Calculated properties

Y4HfCN4 in I4/m by GAM → E_f -0.8 eV atom⁻¹
Ir5InGa4 in P4/mmm, (110) slab, 8.5 Å thick by HISS → calculated bandgap 0.0 eV
Hf5PtZn4 in P4/mmm, (101) slab, 12.9 Å thick by SOGGA (remark: doubtful: it includes the strain energy of another functional's geometry) → surface energy per unit area 2.2 J m⁻²
ScInCrF6 in C2, V_F (q = 0) defect (site 3 of 3), 27-site supercell, all Δμ = 0 relative to the elemental phases by optPBE-vdW (remark: doubtful: it includes the strain energy of another functional's geometry) → defect formation energy 5.7 eV
CrRu2 in C2/m by GGA-PBEsol → E_f 0.0 eV atom⁻¹
Pb4Se3Te in Fmmm by HSE → V/N 31 A^3/atom
Nb11Mo in C2/m by GGA-PBEsol → electronic DOS in a window of about ±0.4 eV centered on the Fermi energy 1.306 states/eV per atom
Hf2PSe2 in R-3m by HSE06+D3(BJ) → electronic DOS in a window of about ±0.2 eV centered on the Fermi energy 0.234 states/eV per atom
MgVO3 in Cmcm, In substituting for Mg, 1 in 6 by GGA-PBEsol → total spin moment per cell 6.927 μB, largest on-site spin moment 0.846 μB
minium (Pb3O4) by vdW-DF3-opt2 → calculated largest spacing between adjacent energy levels near the Fermi level 1.143 eV, calculated E_LUMO − E_HOMO 1.143 eV [measured: band gap = 2.1 eV (diffuse reflectance spectroscopy)]
TaMnIrRh in I-4m2, neutral Mn vacancy, 32-atom cell by r²SCAN (remark: doubtful) → total spin moment per cell 3.634 μB
Ru3Ir2Ni in P3m1 by r²SCAN+rVV10 (remark: doubtful: it includes the strain energy of another functional's geometry) → E_f 0.1 eV atom⁻¹
Ga4Se3S in Cm by LDA → V/N 23 A^3/atom
TiRhCo4 in F-43m, V_Rh (q = 0) defect, 24-site supercell, all Δμ = 0 relative to the elemental phases by AM05 (remark: doubtful: it includes the strain energy of another functional's geometry) → defect formation energy 3.1 eV
NbCl3Br in C2/m, neutral Cl vacancy (2-fold site), 30-atom cell by r²SCAN+D3(BJ) → average outward displacement of the defect's nearest neighbors 0.260 angstrom, greatest distance moved by any host atom 0.427 angstrom
La3RuSn in P2_1/m by HSE → calculated bandgap 0.0 eV
GaAl2P2As in Cm, V_P (q = 0) defect (next to 2 Al and 2 Ga), 36-atom simulation cell by TM (remark: doubtful) → total spin moment per cell 0.110 μB, largest on-site spin moment 0.015 μB
LaTlI in P-3m1 by rVV10 → lowest zone-centre optic mode frequency (negative when imaginary) 50.03 1/cm
NbTi5Si6 in Immm by r²SCAN+SOC → electronic DOS in a window of about ±0.4 eV centered on the Fermi energy 0.547 states/eV per atom
SnSi5C2Ge4 in P1, V_Ge (q = 0) defect (site 2 of 4), 24-atom simulation cell by GFN1-xTB (tight binding) → electronic DOS in a window of about ±0.4 eV centered on the Fermi energy 0.210 states/eV per atom
Pd4Au4Ag in I4/mmm, (100) slab, 4.2 Å thick by GGA-PBEsol (remark: doubtful) → electronic DOS in a window of about ±0.2 eV centered on the Fermi energy 0.954 states/eV per atom
Hf2Au3 in P4/nmm, (100) slab, 5.3 Å thick by TM (remark: doubtful: it includes the strain energy of another functional's geometry) → surface energy per unit area 2.3 J m⁻²
CdHg2Zn3S6 in P3m1, V_S (q = 0) defect (next to 1 Hg and 3 Zn), 48-site supercell, all Δμ = 0 relative to the elemental phases by HSE (remark: doubtful: it includes the strain energy of another functional's geometry) → defect formation energy 2.3 eV
ZrTiSi4 in Pmma, (100) slab, 5.4 Å thick by r²SCAN+D3(BJ) (remark: doubtful) → electronic DOS in a window of about ±0.2 eV centered on the Fermi energy 0.535 states/eV per atom
BaCuAgO2 in C2/c by GGA-PBEsol → strong-absorption edge at α = 10 × 10⁴ cm⁻¹ 2.279 eV, spectral reflectance at 589 nm 26.13 %, optical constant n at 589 nm 3.061, extinction coefficient at 589 nm 0.288, optical constant n at 193 nm 1.576, extinction coefficient at 193 nm 1.294
Na3AsS4 in Pmn2_1 by N12 → median energy of optical excitations 6.490 eV
VWRu in P4/nmm, (100) surface, 6.1 Å film by rev-vdW-DF2 → electronic DOS in a window of about ±0.2 eV centered on the Fermi energy 1.185 states/eV per atom
Sr2Pd4CuGe3 in P-4m2, V_Pd (q = 0) defect (site 2 of 3), 30-atom simulation cell by HSE → electronic DOS in a window of about ±0.4 eV centered on the Fermi energy 0.430 states/eV per atom
TaNb5Ir2 in P-4m2, Hf substituting for Nb (site 2 of 2), 1 in 20 by GGA-PBEsol → substitution energy -0.2 eV
TaNb2Ge2 in P4/mbm, In_Ge defect, sublattice concentration 1/12 by vdW-DF3-opt2 → electronic DOS in a window of about ±0.4 eV centered on the Fermi energy 0.543 states/eV per atom
Rh4AlGa3Ge2 in Cm by PET-OMat-S (machine-learned potential) → G_H 38.37 GPa, polycrystalline Young's modulus (Hill) 105.2 GPa, highest Γ-point phonon frequency of the simulation cell 297.8 1/cm, E_mix (ref. Rh2Ga2Ge and Rh2Al2Ge, both P-3m1) -0.469 meV per atom, Hill-averaged Poisson ratio 0.370, v_L (polycrystal) 4.751 km/s
YMnAl3 in Pm-3m by GGA-PBEsol → bulk modulus B 94 GPa